Simulation summary

With vdW-DF, we obtain for PbAs<sub>2</sub>O<sub>6</sub> (P-31m) a cell volume per atom of 14.0 Å³/atom.
With PET-MAD-S 1.6 (machine-learned potential), we obtain for Na<sub>3</sub>Li<sub>3</sub>Bi<sub>2</sub> (P3m1) a bulk elastic modulus of 19 GPa.